Computed values

Q: What does PBEsol ΔSCF on r2SCAN+rVV10 geometries give for a surface Ru atom (bonded to 9 Ru, and to Mo of the adsorbate; 0.1 Å below the adsorbate-free surface's top heavy atom) beside intact adsorbed MoCl5 on pristine ruthenium (0001) substrate (areal coverage of 0.99 per square nanometer) (remark: its lab check passed, but had no case like this)?
A: The Ru 3d5/2 core-level binding energy relative to E_F (calibrated against one experimental peak) is 279.76 eV and the Ru 3d5/2 chemical shift referenced to the substrate's own Ru 3d5/2 line is -0.23 eV.